First-principles data

[HSE06 hybrid DFT] CsCu₂Cl₂I (#11), neutral chlorine interstitial, 24-atom cell: calculated largest Eg near the Fermi energy = 2.603 eV, calculated gap between the highest occupied and lowest unoccupied levels = 0.371 eV, net spin magnetic moment per cell = 1 μB, largest local spin magnetic moment μ_spin = 0.314 μB
[r2SCAN meta-GGA] ordered Au₂Si₀.₅Ge₀.₅O₃ (#1): median of the energy distribution of optical transitions = 6.178 eV, energy of mixing ΔE_mix (reference states: Au₂GeO₃ and Au₂SiO₃, both in space group Cc) = 2.828 meV/atom